Computed values

(0001) face of low quartz (α-SiO$_{2}$), terminated by geminal silanols at 9.7 per nm², C atom (in a molecule with no bond to the surface; bonded to 3 H and C) of intact adsorbed acetic acid, at a coverage of 0.70/nm² | PBEsol ΔSCF on r2SCAN+rVV10 geometries (remark: not checked against measurements) | ΔE$_{B}$(C 1s) relative to C coordinated by 3 H and one C in AcOH gas: 0.05 eV